First-principles data

- HfTa2N (space group P4/nmm, #129): DFT (PBEsol) average volume per atom 14.8 Å^3/atom
- Ca3ZnMnO6 (space group R-3c, #167), (12-32) surface plane: DFT (r2SCAN) γ_surf 1.31 J m⁻²